Compound, Space group, Theory, Theoretical band gap [eV]
SbTeBr, Pnma, HSE06, 1.48